DFT results

r2SCAN+D3 gives Ti2NbH2 [No. 139] a net magnetization of 0.00 μB per atom.
DFT-r2SCAN predicts that KAgFeTe2 [No. 67] has a largest site-resolved magnetic moment of 3.34 μB, a magnetisation μ0M of 0.00 T and an energy change from FM to the most stable non-FM ordering of -40 meV per magnetic atom.
DFT-PBE gives Re3As [No. 223] (spin-unpolarized) a V/N of 15.2 A^3/atom.
r2SCAN+rVV10 gives Ba2Eu2Sb2O [No. 139] an E_form of -1.90 eV per atom.
DD-r2SCANH with spin-orbit coupling gives Li2CuPO4 [No. 31] a theoretical VBM–CBM gap of 5.53 eV.
DFT-r2SCAN gives Ir2As [No. 225] a K0 of 260 GPa.
r2SCAN+U+rVV10 gives Li7V2O2Cl9 [No. 2] an E_form of -1.99 eV per atom.
DFT-r2SCAN predicts that CsNa3SiO4 [No. 2] has a V/N of 14.9 A^3/atom.
DFT-PBE gives Li7Al [No. 225] an E_form of -0.04 eV per atom.
DFT-r2SCAN predicts that LaAu [No. 62] has a net magnetization of 0.00 μB per atom.
DFT-r2SCAN predicts that Ruddlesden-Popper Ba2ZrO4 [I4/mmm] has an electronic contribution to the dielectric constant from r2SCAN of 4.15.
PET-MAD, harmonic (on a structure that the potential relaxed and DFT didn't) predicts that RaCd2As2 [I4/mmm] has a frequency of the softest zone-centre optic mode with a machine-learning interatomic potential (negative when imaginary) of 32 1/cm, an ω_max(Γ) (MLIP, no LO-TO splitting) of 161 1/cm, a MLIP-predicted frequency of the softest cell-doubling mode (negative for an unstable mode) of 22 1/cm, a MLIP minimum phonon frequency ω_min (negative if imaginary, otherwise 0) of 0 1/cm, an upper limit of the phonon spectrum predicted by an ML potential of 191 1/cm and an average phonon frequency from a machine-learning interatomic potential of 93 1/cm.